Crystal & Case & Theory & Remark & Result \\
\hline
O-precovered Rh(211) (7.5 O per nm²) with adsorbed O3 & cell cross-section 1.07 nm^2 & r2SCAN+rVV10//rev-vdW-DF2 & the same calculation in rev-vdW-DF2 missed its lab check on clean surfaces; a stray imaginary mode, so a lower structure may lie near; an adsorbed state may be short-lived; it may split as it lands; the slab's lower magnetic state isn't used & adsorption energy, with more negative values meaning stronger binding -2.42 eV; ΔE_ads relative to the clean surface (positive = weaker adsorption) 0.96 eV \\
CH3-precovered (8.6 nm⁻²), Al-terminated Al3Ta(110) with adsorbed Al(CH3)2Cl & cell cross-section 1.4 nm^2 & RPBE//rev-vdW-DF2 & the same calculation in rev-vdW-DF2 missed its lab check on clean surfaces; the layer has a lower arrangement that the search missed & adsorption energy, with more negative values meaning stronger binding 0.14 eV \\
ZrCp(NMe2)3 adsorbed on GaN(0001), with OH on three in four of the top Ga atoms and H2O on the rest & molecular adsorption, coverage 0.95 nm⁻² & HSE06-D3//r2SCAN+rVV10 & not checked against measurements; the slab has an unscreened polarization field; the surface is metastable, as it has a lower form & E_ad (negative values indicate attraction to the surface) -0.87 eV \\
Ni(iPr-amd)2 adsorbed on Ni/Si-terminated NiSi(111) precovered with 1.3 N(CH3)2 per nm² & 1.54 nm² cell, iPr-amd: N,N'-diisopropylacetamidinate & RPBE//rev-vdW-DF2 & the same calculation in rev-vdW-DF2 missed its lab check on clean surfaces; the layer rearranges into a higher form than its reference, and a lower one may exist & adsorption energy, with more negative values meaning stronger binding 1.30 eV; ΔE_ads relative to the clean surface (positive = weaker adsorption) 1.40 eV \\
atomic F adsorbed on Si-terminated Mo3Si(110) precovered with 8.9 F per nm² & cell cross-section 1.35 nm^2 & rev-vdW-DF2 & this method missed its lab check on clean surfaces; the surface itself rearranges & adsorption energy, with more negative values meaning stronger binding -4.91 eV; ΔE_ads relative to the clean surface (positive = weaker adsorption) 0.19 eV \\
Si2H6 on Si0.5Ge0.5(100) whose Si–Ge dimers carry OH on Si and H on Ge, alternating sides along the row & molecular adsorption, coverage 0.82 nm⁻² & HSE06-D3//r2SCAN+rVV10 & not checked against measurements; one random arrangement of the alloy; at best metastable, as a reacted form is lower in r2SCAN+rVV10 & E_ad (negative values indicate attraction to the surface) -0.58 eV \\
CO-precovered (3.6 nm⁻²), Si-terminated CoSi2(111) with adsorbed SiH3Cl & cell cross-section 1.12 nm^2 & optB88-vdW//rev-vdW-DF2 & the same calculation in rev-vdW-DF2 missed its lab check on clean surfaces & adsorption energy, with more negative values meaning stronger binding -0.49 eV; ΔE_ads relative to the clean surface (positive = weaker adsorption) -0.13 eV \\
HNMe2 adsorbed on fluorinated MgO(111), with 13.1 bridging F per nm² & molecular adsorption, coverage 1.09 nm⁻² & HSE06-D3//r2SCAN+rVV10 & not checked against measurements & E_ad (negative values indicate attraction to the surface) -0.38 eV \\
H2/θ-CuAl2(001) (Al termination, I precoverage 6.8 nm⁻²) & cell cross-section 1.46 nm^2 & RPBE//rev-vdW-DF2 & the same calculation in rev-vdW-DF2 missed its lab check on clean surfaces & adsorption energy, with more negative values meaning stronger binding 0.01 eV; ΔE_ads relative to the clean surface (positive = weaker adsorption) 0.00 eV \\
SiMe3(NMe2) adsorbed on graphite(0001) & coverage 0.77 per nm², intact & r2SCAN+rVV10 & not checked against measurements & E_ad (negative values indicate attraction to the surface) -0.60 eV \\
fluorine adatom on the (111) surface of platinum & - & r2SCAN+rVV10//rev-vdW-DF2 & the same calculation in rev-vdW-DF2 missed its lab check & adsorption energy, with more negative values meaning stronger binding -3.01 eV; formation energy w.r.t. HF(g) + H2(g) 0.66 eV \\
Pt(MeCp)Me3 adsorbed on fluorinated bixbyite Y2O3(111), with 3.1 bridging F per nm² & molecular adsorption, coverage 0.52 nm⁻² & HSE06-D3//r2SCAN+rVV10 & not checked against measurements & E_ad (negative values indicate attraction to the surface) -1.41 eV \\
H2/IrSi(011) (b < a < c setting, Si-terminated) with 15.3 Si/nm² preadsorbed & cell cross-section 1.57 nm^2 & rev-vdW-DF2 & this method missed its lab check on clean surfaces; a stray imaginary mode, so a lower structure may lie near; the layer is metastable & adsorption energy, with more negative values meaning stronger binding -0.08 eV; ΔE_ads relative to the clean surface (positive = weaker adsorption) -0.02 eV \\
SiCl4/Ni(111) & - & r2SCAN+rVV10//rev-vdW-DF2 & the same calculation in rev-vdW-DF2 missed its lab check & adsorption energy, with more negative values meaning stronger binding -0.57 eV; reaction energy to form it from the gases HCl, SiH4 and H2 -3.89 eV \\
Me3SiCl on pristine GaSb(110) & molecular adsorption, coverage 0.63 nm⁻² & r2SCAN+rVV10 & this method missed its lab check & E_ad (negative values indicate attraction to the surface) -0.56 eV \\
ZrCl4 adsorbate on As–S-paired GaAs(100)-(2×2) & molecular adsorption, coverage 0.78 nm⁻² & ωB97M-V//r2SCAN+rVV10 & not checked against measurements & E_ad (negative values indicate attraction to the surface) -1.08 eV \\